formula	space group	case	method	calculated minimum direct band gap [eV]	measured
C5FeO5	C2/c	-2.4% biaxial strain in the (100) plane	r²SCAN+D3(BJ)	3.877	-
ordered ZrPtSn0.25Ge0.25Si0.5	Pm	+1.2% [001] uniaxial strain	r²SCAN	1.260	-
Kr	Fm-3m	at 3 GPa	r²SCAN+D3(BJ)	8.325	Kr (solid, Fm-3m) at ambient pressure: band gap 11.6 eV (single crystal)
GaAgS2	P3m1	+1.5% [11-20] uniaxial strain	GW (G0W0 from HSE06)	2.148	unstrained GaAgS2 (I-42d): band gap 2.62 eV (298 K)